Calculated properties

Q: What does ωB97M-V//r2SCAN+rVV10 with a CCSD(T) cluster correction give for the reaction O-SiH2I* + H2O + H2O → O-SiH2(OH)* + HI + H2O (co-reactant's ligand exchange; following O-H* + SiH2I2 → O-SiH2I* + HI; the grafted Si is bonded to one O of the surface) on alpha-cristobalite SiO2 (101) surface, single silanol coverage 4.9 /nm² (slab model with a 1.63 nm² lateral cell) (remark: r2SCAN+rVV10 missed its lab check on barriers; a higher saddle may lie on the way)?
A: The forward activation energy, maximum minimum-to-transition-state rise is 0.78 eV.

Task: estimate the HSE06 result for a near-interface H_i at the GaN(1-100)/SiO2 interface (d = 3.5 Å from interface 2 into a-SiO2, bonding: 1 O (q = +1), 1 Si (q = -1)) (remark: one site in one model; its depth differs with its charge; this method missed its lab check; includes rebonding).
Answer: ΔQ = (Σ mi ΔR_i²)^½ between charge states +1 and -1 8.8 amu^½ Å

Task: estimate the r2SCAN molecular dynamics result for one impact of a neutral 25 eV Ar atom on Si(100)-(2×1), with one H on each dimer atom, after adding 5.1 HF per nm² (incidence: normal, impact parameters: 1.55 Å (F, 0.4 Å above origin) and 1.44 Å (Si, 0.5 Å below origin), slab temperature: 0 K, depth origin: topmost host atom, positive downward) (remark: one trajectory, not a mean).
Answer: projectile depth d(t = 32.3 fs) -0.12 Å, projectile depth d(t = 39.9 fs) 0.41 Å, projectile depth d(t = 93.1 fs) 2.70 Å, projectile depth d(t = 201.8 fs) 3.73 Å, projectile depth d(t = 327.3 fs) 0.34 Å and projectile depth d(t = 423.6 fs) -2.67 Å

Task: estimate the rev-vdW-DF2 result for the sublimation 1/2 Ti2(C7H12N3)4(NtBu)2(s) → TiC18H33N7(g) (C7H12N3 has SMILES C1CN=C2[N-]CCCN2C1) (molecular crystal, space group Pbca, Z = 4) (remark: this method missed its lab check on differences between like compounds; this functional's sublimation energies depend on the pseudopotentials).
Answer: static sublimation energy without vibrational contributions 203.4 kJ/mol and approximate solid-to-gas enthalpy change at 298 K (static energy change − 2RT) 198.4 kJ/mol

Task: estimate the PBEsol result for NbAl3 (space group I4/mmm) (D022 structure, under a constant hydrostatic pressure of 8 GPa, in tension along [100], other stresses relaxed, stress and strain counted from the hydrostatic state).
Answer: tensile Cauchy stress σ at a strain of 13.8% 25.1 GPa and tensile Cauchy stress σ at a strain of 14.4% 25.2 GPa

Q: What does r²SCAN give for an O atom (bonded to 2 Ga and 1 Zn; to 2 Ga and 2 Zn without the defect; 1.98 Å from the defect) at an O vacancy holding one H (charge +1; as H on metal; the missing O was bonded to 3 Ga; nearest metals Ga at 1.9 Å, Ga at 2.0 Å, Ga at 2.1 Å, Ga at 3.0 Å and Ga at 3.5 Å) in amorphous Ga-Zn oxide (Ga:Zn = 5:1) (remark: not checked against measurements; a learned potential made the glass; without the cell's charged background, about 0.2 eV higher per unit of positive charge; with the core hole its sign may differ)?
A: The initial-state oxygen 1s core-electron binding energy minus its mean value in the film without defects is 0.59 eV and the O 1s binding energy shift in the initial-state approximation, relative to the same atom without the defect is 0.39 eV.

Task: estimate the HISS result for O vacancy near the amorphous HfO2/amorphous In2O3 interface (with the Fermi level at the a-In2O3 VBM and O2 molecules as reference state, 3.2 Å into a-HfO2 from interface 1, 3 hafnium neighbors) (remark: one site in one model; the defect moves or rebonds away from this site; a nearby site is lower; a lower state of another sort isn't counted; a lower structure may be missing; not checked against measurements).
Answer: formation energy for a defect charge of +2 -3.31 eV

Q: What does r²SCAN give for 4H-SiC (P63mc) doped with magnesium to 1.3×10²¹ cm⁻³ (2.78% of the silicon sites) (periodic array of neutral dopants, site beside 4 C (quasi-cubic), at the undoped r2SCAN lattice, site symmetry 3m) (remark: not checked against measurements; another form is close in energy, and other methods may prefer it)?
A: The average Mg nearest-neighbor distance is 2.099 Å, the length of the shortest bond to magnesium is 2.096 Å, the largest first-shell Mg–neighbor separation is 2.109 Å, the displacement of the Mg atom from its ideal lattice site is 0.03 Å, the total magnetic moment per dopant is 2 μ_B and the mean nearest-neighbour distance at the substitution site in the pristine host is 1.885 Å.

Q: What does B3LYP-D4/C-PCM with no outer waters give for the neutral complex [CeF3(H2O)4] in water (distorted pentagonal bipyramidal, doublet)?
A: The d_min(Ce–F) is 2.227 Å, the maximum bond length r_max(Ce–F) is 2.283 Å, the shortest Ce–O(aqua) bond length is 2.662 Å and the maximum Ce–O distance to coordinated water is 2.796 Å.

Q: What does rev-vdW-DF2 give for the band of the antisymmetric Mo-O stretch of O bonded to C and three Mo (one mode per cell) at the reacting site before the step OMe* → O* + CH3* (earlier: OMe is adsorbed alone) on bare Mo(110) surface (computational cell 1.1 nm² in area) (remark: not checked against measurements)?
A: The IR band intensity per simulation cell (electric field along the surface normal) is 0.0 km/mol.

Q: What does HSE06 ΔSCF give for a Hf atom (bonded to 6 O at 1.92 to 2.71 Å and 1 Si at 2.60 Å; 2.2 Å from the defect's centre; 1.2 Å into the orthorhombic Hf0.5Zr0.5O2 from the interface) at an O vacancy (charge -2; 0.4 Å into the orthorhombic Hf0.5Zr0.5O2 from the interface) in a stack of orthorhombic Hf0.5Zr0.5O2(100) on amorphous SiO2 (remark: atoms' shifts narrowly missed their lab check; one small model of the interface; the alloy is an ordered stand-in; the frozen core made Hf's shifts 21% too large in test molecules)?
A: The ΔBE (Hf 4f, same atom, with defect minus without) is -1.68 eV.

Q: What does harmonic transition-state theory on rev-vdW-DF2 give for AlH(CH3)2* → AlH(CH3)* + CH3* on Al/Sc-terminated Al3Sc(111) with 10.3 Sc/nm² preadsorbed (slab area 1.16 × 10⁻¹⁴ cm² per cell) (remark: this method missed its lab check on clean surfaces' barriers; an adsorbed state may be short-lived; the program warned about an electronic state; further bonds break past the saddle)?
A: The log10 kb (s⁻¹ per site, unit coverages) at 300 °C is 9.9.